DFT results

Calculations on LaHfCu2 in P4/mmm with DFT (r2SCAN) (remark: without LO-TO splitting) yield a highest zone-center phonon frequency of 164 cm⁻¹.